[MACE-MPA-0 (machine-learned potential)] CoFeNiPd (No. 47), -1% uniaxial strain along [100]: energy relative to the unstrained cell = 0.579 meV/atom, uniaxial stress, positive in tension = -1.458 GPa